First-principles data

Task: estimate the TM result for LiZrIrSn (F-43m).
Answer: directionally averaged hole effective mass (harmonic mean) 0.666 m_0

Task: estimate the r²SCAN+rVV10+SOC result for MgCd4SSe4 (R3m).
Answer: directionally averaged hole effective mass (harmonic mean) 0.314 m_0

Task: estimate the HSE06 result for monoclinic ordered InSb0.6As0.4 (No. 5) (remark: doubtful: the gap is so narrow that the bands may be inverted).
Answer: directionally averaged hole effective mass (harmonic mean) 0.046 m_0

Task: estimate the v2-sregTM result for monoclinic InBiSe (No. 11).
Answer: directionally averaged hole effective mass (harmonic mean) 0.448 m_0